Pt/Ta(110) (single adatom, 3% biaxial tensile strain); DFT-PBEsol (remark: not checked against measurements); lowest hopping diffusion barrier: 0.712 eV
a single Mo adatom on two layers of pseudomorphic Ru on Pt(111); r2SCAN+rVV10 (remark: not checked against measurements; the program warned about an electronic state; the added element's arrangement is assumed); lowest hopping diffusion barrier: 0.657 eV
adsorbed Ge monomer on clean W2N(001) in the tetragonal β-Mo2N-type phase; RPBE (remark: the same calculation in r2SCAN+rVV10 missed its lab check on barriers; the surface is metastable, as it has a lower form); lowest hopping diffusion barrier: 1.382 eV
single chromium adatom on the silicon (100)-(2×1) surface with one hydrogen atom bonded to every dimer atom; r2SCAN+rVV10 (remark: this method missed its lab check on barriers; the adatom is metastable, as it's lower once it enters or rearranges the surface; it lies within the top layers, so is no ordinary adatom; may depend on the cell and k-mesh); lowest hopping diffusion barrier: 0.329 eV
a single Cr adatom on bare CoSi2(111), ending in a Si-Co-Si trilayer; rev-vdW-DF2 (remark: the same calculation in r2SCAN+rVV10 missed its lab check on barriers; functionals disagree on its spin); lowest hopping diffusion barrier: 1.284 eV
a single Ti adatom on monolayer MoTe2; HSE06//r2SCAN+rVV10 (remark: the same calculation in r2SCAN+rVV10 missed its lab check on barriers); lowest hopping diffusion barrier: 0.414 eV
single Bi adatom on the Al(111) surface; r2SCAN+rVV10 (remark: this method missed its lab check on barriers); lowest hopping diffusion barrier: 0.175 eV
lone Zn ad-atom directly on AlN(10-10), with no layer in between; DFT-PBEsol (remark: the same calculation in r2SCAN+rVV10 missed its lab check on barriers); lowest hopping diffusion barrier: 0.375 eV; E_a for hopping along the second-fastest diffusion direction: 0.785 eV
a single Sn adatom on bare TaC(100); RPBE (remark: the same calculation in r2SCAN+rVV10 missed its lab check on barriers); lowest hopping diffusion barrier: 0.517 eV
single nickel adatom on copper (111) subjected to 3% in-plane biaxial compression; r2SCAN+rVV10 (remark: not checked against measurements; functionals disagree on its spin); lowest hopping diffusion barrier: 0.037 eV
atomic Ag on a single ZrS2 sheet (1T polytype, isolated adatom); rev-vdW-DF2 (remark: the same calculation in r2SCAN+rVV10 missed its lab check on barriers); lowest hopping diffusion barrier: 0.156 eV
single Ge adatom on the Os(0001) surface; RPBE (remark: the same calculation in r2SCAN+rVV10 missed its lab check on barriers); lowest hopping diffusion barrier: 0.221 eV
atomic Cr on a single SnS2 sheet (1T polytype, isolated adatom); rev-vdW-DF2 (remark: the same calculation in r2SCAN+rVV10 missed its lab check on barriers; a closer site of lower spin may have been missed; the program warned about an electronic state); lowest hopping diffusion barrier: 1.291 eV
a single B adatom on bare WC(0001), ending in W; RPBE (remark: the same calculation in r2SCAN+rVV10 missed its lab check on barriers); lowest hopping diffusion barrier: 0.182 eV
a single Pd adatom on bare GaAs(110); HSE06//r2SCAN+rVV10 (remark: the same calculation in r2SCAN+rVV10 missed its lab check on barriers; it lies within the top layers, so is no ordinary adatom); lowest hopping diffusion barrier: 0.445 eV
single Co adatom on single-layer WS2 with its in-plane lattice constant expanded by 1.5% in both directions; r2SCAN+rVV10 (remark: this method missed its lab check on barriers); lowest hopping diffusion barrier: 0.822 eV
a single B adatom on bare MgO(100); DFT-PBEsol (remark: the same calculation in r2SCAN+rVV10 missed its lab check on barriers); lowest hopping diffusion barrier: 1.219 eV
single Sb adatom on the Au(100) surface; DFT-PBEsol (remark: the same calculation in r2SCAN+rVV10 missed its lab check on barriers); lowest hopping diffusion barrier: 0.967 eV
a single H adatom on Ir(100); DFT-PBEsol (remark: the same calculation in r2SCAN+rVV10 missed its lab check on barriers); lowest hopping diffusion barrier: 0.137 eV
a single H adatom on monolayer h-BN; rev-vdW-DF2 (remark: the same calculation in r2SCAN+rVV10 missed its lab check on barriers); lowest hopping diffusion barrier: 0.116 eV
a single Au adatom on monolayer 1T-HfS2; rev-vdW-DF2 (remark: the same calculation in r2SCAN+rVV10 missed its lab check on barriers); lowest hopping diffusion barrier: 0.129 eV
W/Mo(110) (single adatom, 1.5% biaxial tensile strain); r2SCAN+rVV10 (remark: not checked against measurements); lowest hopping diffusion barrier: 0.725 eV
a single Pt adatom on Nb(100); RPBE (remark: the same calculation in r2SCAN+rVV10 missed its lab check on barriers); lowest hopping diffusion barrier: 1.100 eV; barrier for replacement of a surface-layer atom by the adatom (exchange process): 1.370 eV
isolated B adatom on clean β-Mo2N(001); rev-vdW-DF2 (remark: the same calculation in r2SCAN+rVV10 missed its lab check on barriers); lowest hopping diffusion barrier: 2.504 eV